Computed values

Within PBE+U, Cd2 Ni2 O9 Ta2 (No. 165) is found to have a volume of 12 Å³ per atom.
BaCoSnTe4 (I-4) was studied in PBE, where its volume equals 36 Å³ per atom.
Within LDA, Si2 Ta1 Ti1 (No. 187) is found to have a density of states within about 0.2 eV of the Fermi level of 0.409 states/eV per atom and a mean Fermi velocity of 6.646 10⁵ m/s.
La1 Ni2 P2 (No. 139) (+3.6% shear strain between [110] and [001]) was studied in PBE, where its density of states within about 0.2 eV of the Fermi level equals 0.392 states/eV per atom, its energy relative to the unstrained cell equals 6.209 meV/atom and its shear stress equals 3.552 GPa.
Within LAK, a sheet of MoSeTe (+1.5% biaxial strain in its plane) (remark: doubtful) is found to have an electron affinity of 4.6 eV.
Mo1 S2 Ta1 Te2 (No. 187) (+0.8% uniaxial strain along [0001]) was studied in rev-vdW-DF2, where its volume equals 22 Å³ per atom.
Hf1 Se4 Zr1 (No. 11) was studied in GLLB-SC, where its calculated band gap equals 1.4 eV.
Co1 Cu1 Si4 (No. 166) (+4.5% biaxial strain in the (0001) plane, other dimensions held) was studied in PBE, where its density of states within about 0.2 eV of the Fermi level equals 0.331 states/eV per atom, its energy relative to the unstrained cell equals 50.51 meV/atom and its mean in-plane stress, positive in tension equals 11.45 GPa.
Within PBEsol, O3 Sn2 Sr1 (No. 11) is found to have a mean distance from the Sr site to its 4 nearest neighbours of 2.454 Å.
O4 Si1 Sn1 (No. 47) (at 10 GPa) was studied in PBE+D3(BJ), where its hole mass (harmonic mean over directions) equals 1.670 m_e.
Within r2SCAN+rVV10, Al2 Lu1 O6 Sc1 (No. 123) (on the lattice of LuYAl2O6) is found to have a calculated band gap of 2.1 eV.
Within LAK, Co1 Fe2 Ni2 Pd3 (No. 38) is found to have a density of states within about 0.2 eV of the Fermi level of 0.427 states/eV per atom, a spin polarisation near the Fermi level of -48.91 % and a largest spin moment on one atom of 3.337 μB.
Co1 Cu1 In1 Sb1 (No. 31) (+2.4% biaxial strain in the (001) plane) was studied in optB88-vdW, where its density of states within about 0.2 eV of the Fermi level equals 0.691 states/eV per atom.
Within PBE, Ba1 O6 Ru2 Sr1 (No. 225) (-4.5% biaxial strain in the (001) plane, other dimensions held) (remark: doubtful) is found to have a density of states within about 0.2 eV of the Fermi level of 0.772 states/eV per atom and a largest spin moment on one atom of 0.273 μB.
Within PBE, ZnSiN2 (P3m1) (+1% uniaxial strain along [0001], other dimensions held) is found to have a calculated band gap of 0.6 eV.
Within PBE, Mg1 Mn1 S1 Se1 (No. 25) (remark: not the ground state; without LO-TO splitting) is found to have a top optical phonon of 313 cm⁻¹.